Q: What does DFT-PBE give for tetragonal ErCrO₄ (space group I4₁/amd, #141)?
A: The D_calc is 5.96 g/cm³, the ΔE vs. competing phases is -42 meV per atom and the Fermi-level density of states is 0.72 per eV per atom.

Q: What does r2SCAN+rVV10 give for monoclinic PdSi₂Se₅ (space group Cm, #8)?
A: The D_calc is 4.57 g/cm³, the ΔE vs. competing phases is 15 meV per atom and the cohesion energy is 3.90 eV/atom.

Q: What does r2SCAN+rVV10 give for monoclinic YO(OH)?
A: The D_calc is 4.63 g/cm³, the ΔE vs. competing phases is -26 meV per atom and the cohesion energy is 6.01 eV/atom.

Task: estimate the DFT-r2SCAN result for hexagonal NaSc₂TaC₂ (space group P6₃/mmc, #194).
Answer: D_calc 5.09 g/cm³, cohesion energy 5.93 eV/atom and Fermi-level density of states 0.51 per eV per atom

Task: estimate the DFT-r2SCAN result for Rb2AgNbS4 (space group Fddd).
Answer: D_calc 3.44 g/cm³, ΔE vs. competing phases 24 meV per atom and cohesion energy 4.01 eV/atom

Task: estimate the r2SCAN+rVV10 result for Tl4InAs3 (space group Pc).
Answer: D_calc 8.32 g/cm³, cohesion energy 2.66 eV/atom and Fermi-level density of states 0.04 per eV per atom

Task: estimate the DFT-r2SCAN result for orthorhombic K₂PtBi (space group Amm2, #38).
Answer: D_calc 6.05 g/cm³, cohesion energy 2.79 eV/atom and Fermi-level density of states 0.56 per eV per atom

Task: estimate the DFT-r2SCAN result for triclinic Bi₂S₁₁ (space group P1̄, #2).
Answer: D_calc 3.58 g/cm³, ΔE vs. competing phases 37 meV per atom and cohesion energy 2.98 eV/atom